First-principles data

r2SCAN meta-GGA predicts that wakefieldite (VYO$_{4}$) has a theoretical E$_{g}$^dir of 3.34 eV. Experimentally, VYO4 (I41/amd) has an optical gap of 4.0 eV (absorption edge, approximate).

r2SCAN meta-GGA gives Tl$_{2}$PdRa$_{5}$ in No. 69 a net magnetic moment μ of 0.12 μ_B/atom.